First-principles data

the aqueous cleavage of the Si-H bond of SiH2(CH3)-H (a cluster model of hydrogen-rich SiC or SiCO) by HF2⁻, 3 further explicit waters, etchant at 1 mol/L, associative path by ωB97M-V/SMD//B3LYP-D4 (remark: this method missed its lab check) -> gas-phase electronic part of the Gibbs energy barrier at 25 °C 22.4 kJ/mol, continuum solvation part of the Gibbs energy barrier at 25 °C 7.9 kJ/mol, zero-point part of the Gibbs energy barrier at 25 °C 6.8 kJ/mol, thermal enthalpy part of the Gibbs energy barrier at 25 °C 1.2 kJ/mol, entropic (-TΔS) part of the Gibbs energy barrier at 25 °C 41.7 kJ/mol